{"compound": "IrPt3Sn4", "space_group": "P2/m", "method": "DFT (r2SCAN)", "unscreened plasma energy of the conduction electrons [eV]": 6.57, "smallest principal Drude plasma energy ħω_p [eV]": 5.27, "lowest bulk plasmon energy [eV]": 15.09, "negative of the ratio of the real to the imaginary part of the permittivity at 633 nm": 0.70, "absorptance averaged over the solar spectrum in the opaque limit [%]": 36, "light transmittance τv of a 10 nm layer [%]": 37}
{"compound": "Al1 Mn1 V1", "space_group": "P4/nmm, no. 129", "method": "DFT (r2SCAN)", "largest sphere-integrated spin magnetisation [μB]": 2.93}